First-principles data

Q: What does rev-vdW-DF2 give for an ordered monolayer of the carboxylic acid C13H26O2 (R-COOH → RCOO* + H*, R = dodecyl, H* on a surface anion) on uncovered (110) surface of GeO2 with the rutile structure (grafting density 2.8 molecules/nm², 1 per simulation cell) (remark: this kind of calculation missed its lab check; sensitive to the slab's thickness; such tilts were far too large)?
A: The θ_tilt of the chains (vs surface normal) is 60 deg.

Q: What does rev-vdW-DF2 give for an ordered monolayer of the alcohol C4H10O (R-OH → RO* + H*, R = butyl, H* on a surface anion) on uncovered (110) surface of TiO2 with the rutile structure (grafting density 2.61 molecules/nm², 1 per simulation cell) (remark: this kind of calculation missed its lab check; sensitive to the slab's thickness; such tilts were far too large)?
A: The θ_tilt of the chains (vs surface normal) is 79 deg.

Q: What does rev-vdW-DF2 give for an ordered monolayer of the thiol C6H6S (R-SH → RS* + H*, R = phenyl, H* on a surface anion) on bare wurtzite ZnO(10-10) (2.98 molecules per nm², 1 per cell) (remark: this kind of calculation missed its lab check; such tilts were far too large)?
A: The θ_tilt of the chains (vs surface normal) is 55 deg.

Q: What does rev-vdW-DF2 give for an ordered monolayer of the sulfonic acid C18H38O3S (R-SO3H → RSO3* + H*, R = octadecyl, H* on a surface anion) on bare β-Ga2O3(010) (grafting density 1.46 molecules/nm², 1 per simulation cell) (remark: this kind of calculation missed its lab check; such tilts were far too large)?
A: The θ_tilt of the chains (vs surface normal) is 75 deg.

Task: estimate the rev-vdW-DF2 result for an ordered monolayer of the carboxylic acid C8H8O2 (R-COOH → RCOO* + ½ H2, R = benzyl) on bare Au(111) substrate (grafting density 3.43 molecules/nm², 1 per simulation cell) (remark: this kind of calculation missed its lab check; such tilts were far too large; without the herringbone reconstruction).
Answer: θ_tilt of the chains (vs surface normal) 72 deg

Task: estimate the rev-vdW-DF2 result for an ordered monolayer of the phosphonic acid C10H6F17O3P (R-PO(OH)2 → RPO3H* + ½ H2, R = 1H,1H,2H,2H-perfluorodecyl) on bare Pt(111) substrate (grafting density 3.75 molecules/nm², 1 per simulation cell) (remark: this kind of calculation missed its lab check; such tilts were far too large).
Answer: θ_tilt of the chains (vs surface normal) 30 deg

Q: What does rev-vdW-DF2 give for an ordered monolayer of the thiol C12H26S (R-SH → RS* + ½ H2, R = dodecyl) on bare β-Mo2N(001) (grafting density 5.54 molecules/nm², 1 per simulation cell) (remark: this kind of calculation missed its lab check; r2SCAN+rVV10's magnetism here may be an artefact; such tilts were far too large)?
A: The θ_tilt of the chains (vs surface normal) is 22 deg.

Task: estimate the rev-vdW-DF2 result for an ordered monolayer of the phosphonic acid C6H7O3P (R-PO(OH)2 → RPO3H* + ½ H2, R = phenyl) on bare Rh(111) substrate (grafting density 3.22 molecules/nm², 1 per simulation cell) (remark: this kind of calculation missed its lab check; such tilts were far too large).
Answer: θ_tilt of the chains (vs surface normal) 31 deg

Q: What does rev-vdW-DF2 give for an ordered monolayer of the carboxylic acid C12H24O3 (R-COOH → RCOO* + ½ H2, R = 11-hydroxyundecyl) on bare Ir(111) substrate (grafting density 5.24 molecules/nm², 1 per simulation cell) (remark: this kind of calculation missed its lab check; such tilts were far too large)?
A: The θ_tilt of the chains (vs surface normal) is 29 deg.

Task: estimate the rev-vdW-DF2 result for an ordered monolayer of the alcohol C10H5F17O (R-OH → RO* + ½ H2, R = 1H,1H,2H,2H-perfluorodecyl) on bare Cu(100) (2.63 molecules per nm², 1 per cell) (remark: this kind of calculation missed its lab check; such tilts were far too large).
Answer: θ_tilt of the chains (vs surface normal) 52 deg

Q: What does rev-vdW-DF2 give for an ordered monolayer of the sulfonic acid C4H10O3S (R-SO3H → RSO3* + ½ H2, R = butyl) on bare Ni(111) substrate (grafting density 4.81 molecules/nm², 1 per simulation cell) (remark: this kind of calculation missed its lab check; such tilts were far too large)?
A: The θ_tilt of the chains (vs surface normal) is 32 deg.

Q: What does rev-vdW-DF2 give for an ordered monolayer of the silanetriol C10H7F17O3Si (O-H* + R-Si(OH)3 → O-Si(OH)2R* + H2O, R = 1H,1H,2H,2H-perfluorodecyl) on OH-saturated 4H-SiC(0001), each outermost Si carrying one OH (grafting density 3.05 molecules/nm², 1 per simulation cell) (remark: this kind of calculation missed its lab check; on the hexagonally stacked one of this polytype's two terraces; such tilts were far too large; the silanes aren't cross-linked; the reference surface relaxed to a lower form)?
A: The θ_tilt of the chains (vs surface normal) is 30 deg.

Task: estimate the rev-vdW-DF2 result for an ordered monolayer of the aminosilane C8H21NSi (O-H* + R-SiMe2(NMe2) → O-SiMe2R* + HNMe2, R = butyl) on hydroxylated monoclinic ZrO2(-111) surface carrying 4.5 bridging OH per nm² (grafting density 2.25 molecules/nm², 1 per simulation cell) (remark: this kind of calculation missed its lab check; such tilts were far too large; includes a rearrangement of the surface).
Answer: θ_tilt of the chains (vs surface normal) 76 deg

Task: estimate the rev-vdW-DF2 result for an ordered monolayer of the phosphonic acid C8H19O3P (R-PO(OH)2 → RPO3H* + ½ H2, R = octyl) on bare (0001) surface of θ-TaN ending in an Ta layer (grafting density 3.36 molecules/nm², 1 per simulation cell) (remark: this kind of calculation missed its lab check; such tilts were far too large; a packing that reacted further is lower, so the layer may not last).
Answer: θ_tilt of the chains (vs surface normal) 54 deg

Q: What does rev-vdW-DF2 give for an ordered monolayer of the thiol C11H25NS (R-SH → RS* + ½ H2, R = 11-aminoundecyl) on bare W(110) (4.72 molecules per nm², 1 per cell) (remark: this kind of calculation missed its lab check; such tilts were far too large)?
A: The θ_tilt of the chains (vs surface normal) is 36 deg.